First-principles data

SevenNet-l3i5+D3(BJ) (machine-learned potential) gives tetragonal AlBP2 [P-4m2, no. 115] (remark: doubtful: the cell and its end members may not have kept one structure) an alloy formation enthalpy from the F-43m parent compounds BP and AlP of 98.59 meV/atom. LDA gives the (010) surface of NbW [Cmmm] (11.2 Å film) a mean nearest-neighbor separation of 2.720 angstrom, a film thickness t from the outermost nuclear positions of 9.044 angstrom and a min. internuclear distance of 2.655 angstrom.